DFT results

formula  symmetry  theory  electronic part of the relative permittivity from the PBEsol functional
SrO<sub>2</sub>  I4/mmm  PBEsol, on the structure from r²SCANh  3.35